Calculated properties

formula	space group	case	theory	remark	average nearest-neighbour interatomic distance [Å]	extent of the slab's atomic coordinates along the surface normal [Å]	minimum atomic pair distance r_min [Å]
IrCo	R-3m	(10-11) slab, 9.1-Å-thick slab	r²SCAN	doubtful: the cells may differ in a second way, such as a distortion that only some of them made, so their differences needn't come from the stated change	2.478	8.008	2.405
CuVO3	Cm	(010) slab, 11.0-Å-thick slab	PBEsol	-	1.725	10.06	1.646
Ag2CdGeS4	I-42m	(100) slab, 13.9-Å-thick slab	r²SCAN	-	2.318	14.23	2.167
Hf5NbFe4	P4/mmm	(110) surface, 6.6 Å film	r²SCAN	-	2.694	4.559	2.629
Sc6Ru5Ag	Immm	(001) slab, 20.2-Å-thick slab	r²SCAN	-	2.740	18.30	2.689
Hf3Au2CuAl3	P-62m	(10-10) slab, 5.8-Å-thick slab	r²SCAN	-	2.590	4.217	2.585
LaFeSi3	I4mm	(100) slab, 4.1-Å-thick slab	r²SCAN	-	2.542	2.215	2.358
cadmium diarsenide	P41212	(001) slab, 5.1-Å-thick slab	HSE06	-	2.480	3.052	2.409
GaAl3P2As2	P3m1	(11-20) surface, 7.9 Å film	HSE06	-	2.362	6.484	2.296
Zr2S	P-3m1	(11-20) slab, 10.6-Å-thick slab	r²SCAN	-	2.548	9.352	2.502
TiRuIrAl	F-43m	(110) slab, 10.7-Å-thick slab	r²SCAN	-	2.571	8.791	2.490
VMoAs4	Cm	(010) slab, 4.9-Å-thick slab	r²SCAN	-	2.494	3.785	2.423